Computed values

r²SCAN predicts that a neutral Sc vacancy in LaSc2BiO6 [Pmm2] (30-atom cell) has a total spin magnetic moment of the cell of 1 μB and a largest on-site spin moment of 0.565 μB.

vdW-DF3-opt1 predicts that the Ba2Si (001) surface [Pnma] (14.9 Å film) has a conduction band minimum below the vacuum level of 2.29 eV.

HSE predicts that the MoNi8 (100) surface [I4/mmm] (7.4 Å film) (remark: doubtful: it includes the strain energy of another functional's geometry) has a surface energy σ of 1.06 J m-2.

r²SCAN predicts that the (111) surface of Co3Si [Pm-3m] (11.9 Å film) has a DOS within ~0.2 eV of EF of 0.809 states/eV per atom, a spin polarization around the Fermi energy of -51.44 % and a largest on-site spin moment of 1.791 μB.

GGA-PBEsol gives a C-on-N substitution in Zr3GaN [Cmcm] (1 in 6) a ΔE_sub of 2.11 eV.

DFT-LDA gives the AgNiO2 (001) surface [C2/c] (5.0 Å film) (remark: doubtful: it includes the strain energy of another functional's geometry) a surface energy σ of 0.98 J m-2.

HSE gives W on a lattice site in Ni [Fm-3m] (6.25% W) a DOS within ~0.4 eV of EF of 0.416 states/eV per atom, a spin polarization around the Fermi energy of -10.88 %, a total spin magnetic moment of the cell of 10.37 μB and a largest on-site spin moment of 1.143 μB.

DFT-LDA predicts that the ordered Ga0.25Al0.75As0.25Sb0.75 (11-20) surface [P3m1] (4.3 Å film) has a computed VBM–CBM gap of 1.58 eV.

r²SCAN predicts that a Cu-on-Ni substitution in SrVNiAs2 [I-4m2] (1 in 5) has an a-axis lattice constant of 3.976 angstrom, a c of 12.61 angstrom, a doped-site bond distance d_avg, averaged over the 4 nearest neighbours of 2.471 angstrom and a ΔV_atom/V_atom of 0.900 %.

r²SCAN predicts that a Sb-on-Sn substitution in SnGe5SeTe5 [P1] (1 in 4) (remark: doubtful) has a ΔE_sub of 1.16 eV.

BEEF-vdW predicts that a neutral Co vacancy in ZrCoC [P-62m] (27-atom cell) has a DOS within ~0.4 eV of EF of 0.446 states/eV per atom, a spin polarization around the Fermi energy of -9.58 %, a total spin magnetic moment of the cell of 7.597 μB and a largest on-site spin moment of 1.014 μB.

PET-OMAD-S (machine-learned potential) predicts that HgBiAs [R3m] has a single-crystal elastic constant C44 of 10.81 GPa, a VRH Poisson's ratio of 0.326, a longitudinal acoustic velocity (polycrystalline average) of 1.967 km/s, an aggregate shear-wave velocity VS of 0.999 km/s and a ΘD (elastic) of 110.7 K.

r²SCAN gives a Cd-on-Au substitution in α-TiAu (1 in 16) an a-axis lattice constant of 3.321 angstrom, a c of 6.131 angstrom, a doped-site bond distance d_avg, averaged over the 14 nearest neighbours of 3.006 angstrom and a ΔV_atom/V_atom of 0.427 %.

GGA-PBEsol predicts that the YSc2Te4 (001) surface [C2/m] (6.4 Å film) has a work function Φ of 4.96 eV.

r²SCAN gives an Ag-on-Cu substitution (4-fold site) in Y2Cu3GaGe4 [C222] (1 in 9) a ΔE_sub of 0.38 eV.

OFR2 predicts that neutral Pt on the Ru site in Ti2RuPt5 [Pbam] (32-atom cell, from the pure elements) (remark: doubtful: it includes the strain energy of another functional's geometry) has a defect formation enthalpy ΔHf of -0.58 eV.